{"compound": "RuSi", "space_group": "#221", "system": "interstitial Cu diffusion", "method": "PBEsol on r2SCAN geometries", "remark": "not checked against measurements", "activation energy for migration in three dimensions [eV]": 0.63, "solution energy at the highest saddle point, relative to bulk Cu [eV]": 6.91}
{"compound": "(100)-oriented anatase TiO2/SiO2 superlattice", "system": "P1 phase, 2/1 stacking of cation planes, no applied stress", "method": "DD-PBE0 on r2SCAN+rVV10 geometries", "remark": "not checked against measurements", "calculated energy gap [eV]": 3.92}
{"compound": "CO on NH2/H-terminated GaN(10-10), one NH2 per top Ga and one H per top N", "system": "molecular adsorbate, areal density 1.01 nm⁻²", "method": "r2SCAN+rVV10", "remark": "at best metastable, as a reacted form is lower in r2SCAN+rVV10", "adsorbate net charge from Bader analysis [e]": -0.03, "ΔE_vac on adsorption [eV]": 0.05}
{"compound": "a shorted capacitor of tetragonal (P4mm) PbZr0.5Ti0.5O3 (001) between Ru(0001) electrodes", "system": "11 cation planes thick, ending in (Zr,Ti)O2, ordered alloy, hcp Ru strained to fit the film, abrupt single-domain model", "method": "r2SCAN+rVV10", "remark": "not checked against measurements", "thickness-direction zero-field polarization of the structure midway through the film [μC/cm²]": 81.8, "electric displacement at the centre of the film [μC/cm²]": 81.0, "out-of-plane strain at the film center relative to bulk with the same in-plane lattice parameters [%]": -0.2, "mean out-of-plane polar shift between the cation and anion sublattices in the bulk [Å]": 0.42}